Computed values

Task: estimate the MS-PBEl result for the (110) surface of Mg5In4Al in P4/mmm (4.5 Å film).
Answer: work function φ 3.73 eV

Q: What does HISS give for a (010)-oriented slab of MnFe<sub>3</sub>Co (around 8 Å in thickness, indices relative to the ordered structure's axes, outermost Mn exchanged for Pd) (remark: doubtful)?
A: The work function φ is 4.44 eV.

Task: estimate the r2SCAN result for the (110) facet of Co<sub>4</sub>Pt<sub>3</sub>Pd<sub>2</sub>Ni in P4/mmm, #123 (5.6 Å thick).
Answer: work function φ 4.95 eV

Q: What does LDA give for the (110) facet of ZrNb<sub>2</sub>Mo in P4/mmm, #123 (9.1 Å thick)?
A: The work function φ is 3.97 eV.

Task: estimate the r2SCAN result for the (100) surface of CoPd2 in C2/m (14.5 Å film).
Answer: work function φ 4.61 eV

Task: estimate the HSE06 result for the (001) facet of Ti<sub>2</sub>ZnO in Cmcm, #63 (4.1 Å thick).
Answer: work function φ 3.55 eV

Q: What does r2SCAN give for the (110) surface of MgRuRhSi in F-43m (6.3 Å film)?
A: The work function φ is 4.30 eV.

Task: estimate the r2SCAN result for the (110) surface of Ti3Co2Cu in P4/mmm (8.3 Å film) (remark: doubtful).
Answer: work function φ 4.03 eV